Calculated properties

crystal & space group & case & theory & remark & result \\
\hline
portlandite CaH2O2 & - & neutral Li_i defect, 70-atom host supercell & optB88-vdW & - & calculated largest energy gap near the Fermi level 4.200 eV; calculated HOMO-LUMO energy gap ΔEHL 0.000 eV \\
GaAg2S3 & Cc, #9 & (010) surface, d_slab = 12.0 Å & r2SCAN+D4 & - & WF 6.19 eV \\
CdLiAgSiSe3S & P1, #1 & - & PET-OMAD-S+D3(BJ) (machine-learned potential) & - & bulk modulus B0 51 GPa \\
RhZr4Ge & I422, #97 & Hf_Zr defect, on 1 of 16 sublattice sites & HSE & - & electronic DOS in a window of about ±0.4 eV centered on the Fermi energy 0.737 states/eV per atom \\
Cs2Cd2SPo2 & C2/m & neutral Cd-on-Po antisite, 28-atom cell, from the pure elements & SCAN+rVV10 & doubtful: it includes the strain energy of another functional's geometry & defect formation energy 2.32 eV \\
In4Pd3Ir & P4/mmm, #123 & neutral v_In defect (next to 6 In and 8 Pd), 32-atom host supercell & GGA-PBEsol & - & electronic DOS in a window of about ±0.4 eV centered on the Fermi energy 0.377 states/eV per atom \\
MoWSTe3 & P3m1, #156 & neutral S_Te defect (site 6 of 6), 48-atom supercell, elemental reference states & HSE & doubtful: it includes the strain energy of another functional's geometry & defect formation energy -0.93 eV \\
KO & Cmce & (110) surface, 7.2 Å film & r²SCAN & - & electron affinity 0.59 eV \\
MoWSe2Te2 & Cm, #8 & nanosheet, 1L & r2SCAN-L & doubtful: it includes the strain energy of another functional's geometry & ΔHf -0.38 eV/atom \\
Mg3Cd3Zn2O8 & Amm2 & neutral Mg-on-Cd antisite (site 2 of 2), 32-atom cell & SOGGA11-X & - & calculated largest energy gap near the Fermi level 4.199 eV; calculated HOMO-LUMO energy gap ΔEHL 4.199 eV \\
HfCu2Al & P63/mmc & neutral Cu interstitial, 32-atom cell & HSE12s & - & electronic DOS in a window of about ±0.4 eV centered on the Fermi energy 0.273 states/eV per atom \\
RhCa2N2 & I4/mmm, #139 & (001) surface, d_slab = 12.2 Å & LDA & doubtful: it includes the strain energy of another functional's geometry & γ_surf 1.02 J m-2 \\
ZnNi2Y & Pmma, #51 & (001) surface, d_slab = 19.6 Å & GGA-PBEsol & - & γ_surf 1.04 J m-2 \\
CdHg2Zn3Te6 & Cm & - & r²SCAN & - & lattice constant a 14.85 Å; lattice parameter b 4.469 Å; unit-cell edge length c 12.72 Å \\
PdScLiGe & F-43m, #216 & - & GGA-PBEsol & doubtful & mean electronic dielectric constant ε∞ 19.78; polarization-averaged long-wavelength refractive index 4.447 \\
Ga2PdRu & P4/mmm, #123 & (110) surface, d_slab = 8.6 Å & mBEEF & doubtful: it includes the strain energy of another functional's geometry & γ_surf 1.34 J m-2 \\
Pd3Ti2 & Cmcm, #63 & (100) surface, d_slab = 14.1 Å & GGA-PBEsol & - & electronic DOS in a window of about ±0.2 eV centered on the Fermi energy 1.227 states/eV per atom \\
Ag2CO3 & P21/m & Se substituting for C, 1 in 6 & r²SCAN & doubtful & substitution energy 2.23 eV \\
Ba4Bi2S & C2/m & (100) surface, 12.3 Å film & GGA-PBEsol & - & calculated VBM–CBM gap 0.23 eV \\
Ga2Ni2Ba & Cmcm, #63 & neutral v_Ba defect, 30-atom host supercell & r²SCAN & - & average outward relaxation of the first-neighbor shell around the defect -0.012 Å; largest displacement of a host atom 0.493 Å \\
Ir7Cu & Fm-3m & neutral Cu vacancy, 32-atom cell & GGA-PBEsol & - & electronic DOS in a window of about ±0.4 eV centered on the Fermi energy 1.137 states/eV per atom \\
SrBeAsH & P3m1 & (11-20) surface, 7.9 Å film & r²SCAN & - & electron affinity 2.60 eV \\
Co2YSi2 & I4/mmm, #139 & (100) surface, d_slab = 7.7 Å & SCAN+rVV10 & - & electronic DOS in a window of about ±0.2 eV centered on the Fermi energy 0.765 states/eV per atom \\
ZrMoSe4 & - & Bi substituting for Se (next to 2 Mo and 1 Zr) in a sheet, 1 in 24 & HSE & doubtful: a missing or small moment may come from starting with too little spin, or none & calculated largest energy gap near the Fermi level 0.295 eV; calculated HOMO-LUMO energy gap ΔEHL 0.000 eV \\
Ag2LaSrGe2 & P-3m1, #164 & (11-20) surface, d_slab = 4.5 Å & r2SCAN+SOC & doubtful: it includes the strain energy of another functional's geometry & γ_surf 1.00 J m-2 \\
WTa4Te10 & Cm, #8 & Br_Te defect (site 5 of 10), on 1 of 30 sublattice sites & rVV10 & - & substitution energy -0.97 eV \\
La2Pd4InAl3 & C222 & neutral Pd-on-Al antisite (4-fold site), 30-atom cell & OFR2 & - & electronic DOS in a window of about ±0.4 eV centered on the Fermi energy 0.660 states/eV per atom \\
VW4Si10 & Fmmm & (010) surface, 7.8 Å film & r²SCAN & - & electronic DOS in a window of about ±0.2 eV centered on the Fermi energy 0.586 states/eV per atom \\
TaSc6O12 & R-3, #148 & (11-20) surface, d_slab = 9.2 Å & HSE & - & calculated VBM–CBM gap 4.76 eV \\
Cu3Mo2O9 & P-1 & H substituting for O (site 3 of 9), 1 in 18 & AK13 & - & net μ_spin per cell 4.999 μB; maximum local spin moment 0.576 μB \\
Mg2SrP2O8 & P-3, #147 & (10-11) surface, d_slab = 11.8 Å & SevenNet-0 (machine-learned potential) & - & γ_surf 0.50 J m-2 \\
AlPd2Sr2 & Fdd2, #43 & (100) surface, d_slab = 5.1 Å & r²SCAN & - & electronic DOS in a window of about ±0.2 eV centered on the Fermi energy 0.616 states/eV per atom \\